Simulation summary

crystal	symmetry	theory	elastic shear modulus [GPa]	tensile modulus [GPa]	negative ratio of transverse to axial strain	ρ [g/cc]	bulk modulus [GPa]	universal anisotropy
tetragonal Zn4La3Sr	P4/mmm, no. 123	r2SCAN	25.8	64.8	0.25	5.87	43.9	0.36
rhombohedral In4La2CaSr	R-3m, no. 166	r2SCAN	22.2	56.7	0.28	5.80	42.7	2.4